Calculated properties

We ran transition-state theory on optB88-vdW//r2SCAN+rVV10 on H2O adsorbed on a full inhibitor layer of thiophene (bound by thiophene → C4H3S* + ½ H2; 4.7 per nm²) on bare Cu(111) (1.48 nm² cell) (remark: r2SCAN+rVV10 missed its lab check on layers' densities and losses; includes a rearrangement of the surface; the reference surface relaxed to a lower form) and found that its log10[k$_{des}$,mol (s⁻¹)] at 150 °C is 12.9.
We ran transition-state theory on optB88-vdW//r2SCAN+rVV10 on tricarbonyl(trimethylenemethane)ruthenium adsorbed on a full inhibitor layer of octylphosphonic acid (bound by OctPO3H2 → PC8H18O3* + ½ H2; 5.0 per nm²), less one molecule per cell, on clean TiN(100) (slab cell with a surface area of 1.78 nm²) (remark: not checked against measurements; its electronic state is in doubt; with estimated vibrations) and found that its log10[k$_{des}$,mol (s⁻¹)] at 150 °C is 10.9, its log10[k$_{des}$,mol (s⁻¹)] at 250 °C is 12.2 and its log10[k$_{des}$,mol (s⁻¹)] at 350 °C is 13.0.
When tricarbonyl(cycloheptatriene)molybdenum adsorbed on a full inhibitor layer of 3-hexyne (bound by hexyne → C6H9* + ½ H2; 3.4 per nm²), less one molecule per cell, on clean (110) surface of tungsten (slab cell with a surface area of 1.48 nm²) is calculated with transition-state theory on optB88-vdW//r2SCAN+rVV10 (remark: not checked against measurements; it binds more strongly between the inhibitors; with estimated vibrations), the log10[k$_{des}$,mol (s⁻¹)] at 150 °C is 8.4, the log10[k$_{des}$,mol (s⁻¹)] at 250 °C is 11.0 and the log10[k$_{des}$,mol (s⁻¹)] at 350 °C is 12.7.
We ran transition-state theory on r2SCAN+rVV10 on MoO2Cl2 adsorbed on a full inhibitor layer of acetic acid (bound by AcOH + OH* → C2H3O2* + H2O; 4.1 per nm²), less one molecule per cell, on amorphous MoO$_3$ with an OH density of 4.1 nm⁻², as a model of native Mo oxide (slab cell with a surface area of 1.46 nm²) (remark: not checked against measurements; a structure isn't fully relaxed; one patch of a glass that a learned potential made; the reference layer relaxed to a lower form; with estimated vibrations) and found that its log10[k$_{des}$,mol (s⁻¹)] at 250 °C is 12.1.
We ran transition-state theory on ωB97M-V//r2SCAN+rVV10 on H2 adsorbed on Mo(cht)(CO)$_3$-dosed a-HfO$_2$, 6.7 OH/nm², i.e. Mo(cht)(CO)$_3$ → Mo(cht)(CO)$_2$* + CO (slab cell with a surface area of 1.19 nm²) (remark: not checked against measurements; one patch of a glass that a learned potential made; the precursor's own reaction is doubtful; the reference surface relaxed to a lower form) and found that its log10[k$_{des}$,mol (s⁻¹)] at 350 °C is 13.1 and its log10[k$_{des}$,mol (s⁻¹)] at 450 °C is 13.1.
We ran transition-state theory on ωB97M-V//r2SCAN+rVV10 on SiH2I2 adsorbed on a full inhibitor layer of (dimethylamino)trimethylsilane (bound by SiMe3(NMe2) + H* → SiC3H9* + C2H7N; 2.8 per nm²), less one molecule per cell, on amorphous SiO$_2$ with 4.1 OH/nm² (slab cell with a surface area of 1.45 nm²) (remark: not checked against measurements; one patch of a glass that a learned potential made; the slab has a lower form; with estimated vibrations) and found that its log10[k$_{des}$,mol (s⁻¹)] at 250 °C is 12.5.
We ran transition-state theory on rev-vdW-DF2//r2SCAN+rVV10 on H2 adsorbed on a full inhibitor layer of pivalic acid (bound by tBuCOOH → C5H9O* + O* + ½ H2; 2.6 per nm²) on bare Mo(110) (1.54 nm² cell) (remark: r2SCAN+rVV10 missed its lab check on layers' densities and losses) and found that its log10[k$_{des}$,mol (s⁻¹)] at 450 °C is 13.1.
When H2 adsorbed on wurtzite CoO(0001) with 5.7 bridging OH per nm² (a model of cobalt's native oxide), carrying the product of MoO2Cl2 → MoO2Cl* + Cl* (slab cell with a surface area of 1.40 nm²) is calculated with transition-state theory on optB88-vdW//r2SCAN+rVV10 (remark: not checked against measurements; this method nearly closes the oxide's gap), the log10[k$_{des}$,mol (s⁻¹)] at 150 °C is 12.9, the log10[k$_{des}$,mol (s⁻¹)] at 250 °C is 12.9, the log10[k$_{des}$,mol (s⁻¹)] at 350 °C is 12.9 and the log10[k$_{des}$,mol (s⁻¹)] at 450 °C is 12.8.
We ran transition-state theory on optB88-vdW//r2SCAN+rVV10 on dicobalt hexacarbonyl tert-butylacetylene adsorbed on a full inhibitor layer of (dimethylamino)trimethylsilane (bound by SiMe3(NMe2) → SiC5H14N* + ½ H2; 1.9 per nm²) on bare Ru(0001) (1.57 nm² cell) (remark: not checked against measurements; it binds more strongly between the inhibitors; with estimated vibrations) and found that its log10[k$_{des}$,mol (s⁻¹)] at 150 °C is 10.5 and its log10[k$_{des}$,mol (s⁻¹)] at 250 °C is 12.1.
We ran transition-state theory on optB88-vdW//r2SCAN+rVV10 on H2 adsorbed on amorphous WO3 with 4.1 OH per nm² (a model of tungsten's native oxide), carrying the product of O-H* + MoCl5 → O-MoCl4* + HCl (1.46 nm² cell) (remark: not checked against measurements; one patch of a glass that a learned potential made; the precursor's own reaction is doubtful) and found that its log10[k$_{des}$,mol (s⁻¹)] at 150 °C is 11.9, its log10[k$_{des}$,mol (s⁻¹)] at 250 °C is 11.8, its log10[k$_{des}$,mol (s⁻¹)] at 350 °C is 11.7 and its log10[k$_{des}$,mol (s⁻¹)] at 450 °C is 11.6.
We ran transition-state theory on HSE06-D3(BJ)//r2SCAN+rVV10 on H2 adsorbed on non-crystalline TiO$_2$ with 4.1 OH nm⁻², on which O-H* + MoOCl$_4$ → O-MoOCl$_3$* + HCl has taken place (slab cell with a surface area of 1.46 nm²) (remark: not checked against measurements; one patch of a glass that a learned potential made) and found that its log10[k$_{des}$,mol (s⁻¹)] at 150 °C is 12.5, its log10[k$_{des}$,mol (s⁻¹)] at 250 °C is 12.5, its log10[k$_{des}$,mol (s⁻¹)] at 350 °C is 12.5 and its log10[k$_{des}$,mol (s⁻¹)] at 450 °C is 12.5.
When tetrakis(dimethylamido)hafnium adsorbed on a full inhibitor layer of butanethiol (bound by BuSH → C4H9S* + ½ H2; 7.0 per nm²), less one molecule per cell, on bare Rh(111) (0.99 nm² cell) is calculated with transition-state theory on optB88-vdW//r2SCAN+rVV10 (remark: not checked against measurements; its electronic state is in doubt; r2SCAN+rVV10's magnetism here may be an artefact; the reference layer relaxed to a lower form; with estimated vibrations), the log10[k$_{des}$,mol (s⁻¹)] at 150 °C is 9.8, the log10[k$_{des}$,mol (s⁻¹)] at 250 °C is 11.6 and the log10[k$_{des}$,mol (s⁻¹)] at 350 °C is 12.8.
When MoCl5 adsorbed on a full inhibitor layer of benzoic acid (bound by PhCOOH + OH* → C7H5O2* + H2O; 4.5 per nm²) on amorphous Al$_2$O$_3$ with 7.2 OH/nm² (slab cell with a surface area of 1.11 nm²) is calculated with transition-state theory on optB88-vdW//r2SCAN+rVV10 (remark: not checked against measurements; one patch of a glass that a learned potential made; the slab has a lower form; with estimated vibrations), the log10[k$_{des}$,mol (s⁻¹)] at 250 °C is 11.3, the log10[k$_{des}$,mol (s⁻¹)] at 400 °C is 12.5 and the log10[k$_{des}$,mol (s⁻¹)] at 550 °C is 13.2.
When H2 adsorbed on hydroxylated monoclinic ZrO2(-111), with 4.5 bridging OH per nm², carrying the product of O-H* + MoCp2H2 → O-MoH2(C5H5)* + CpH (slab cell with a surface area of 1.33 nm²) is calculated with transition-state theory on ωB97M-V//r2SCAN+rVV10 (remark: not checked against measurements), the log10[k$_{des}$,mol (s⁻¹)] at 150 °C is 12.6, the log10[k$_{des}$,mol (s⁻¹)] at 250 °C is 12.8, the log10[k$_{des}$,mol (s⁻¹)] at 350 °C is 12.9 and the log10[k$_{des}$,mol (s⁻¹)] at 450 °C is 13.0.
When Si3H8 adsorbed on Si(100)-(2×1), with one Cl on each dimer atom (1.18 nm² cell) is calculated with transition-state theory on optB88-vdW//r2SCAN+rVV10 (remark: not checked against measurements), the log10[k$_{des}$,mol (s⁻¹)] at 150 °C is 11.9 and the log10[k$_{des}$,mol (s⁻¹)] at 250 °C is 12.7.
When H2 adsorbed on amorphous Si3N4 with 4.3 NH2 and 4.3 NH per nm², carrying the product of Ru(PhEt)(Et-chd) → Ru(PhEt)* + Et-chd (1.16 nm² cell) is calculated with transition-state theory on optB88-vdW//r2SCAN+rVV10 (remark: not checked against measurements; includes a rearrangement of the surface; one patch of a glass that a learned potential made; the precursor's own reaction is doubtful; the reference surface relaxed to a lower form; the slab has a lower form), the log10[k$_{des}$,mol (s⁻¹)] at 450 °C is 13.0.
When tetrakis(dimethylamido)hafnium adsorbed on a full inhibitor layer of aniline (bound by aniline → C6H6N* + ½ H2; 3.9 per nm²) on bare TaN(100) (cubic, distorted) (slab cell with a surface area of 1.54 nm²) is calculated with transition-state theory on rev-vdW-DF2//r2SCAN+rVV10 (remark: not checked against measurements; its electronic state is in doubt; the ideal slab's distortion is peculiar to this cell; with estimated vibrations), the log10[k$_{des}$,mol (s⁻¹)] at 150 °C is 12.6.